gas-phase protolysis MoCp2Cl2 + HI → MoCpCl2I + CpH by ωB97X-D3(BJ) -> d(Mo-C) for the reacting bond of reactant 1 2.22 angstrom, Mayer bond order in reactant 1 of the Mo–C bond involved in the reaction 2.61, atomic charge of Mo in the first reactant from Hirshfeld population analysis 0.50 e, H–I interatomic distance for the bond undergoing reaction in the second reactant 1.61 angstrom, Mayer bond order (MBO) of the reactive H–I bond in the second reactant 0.99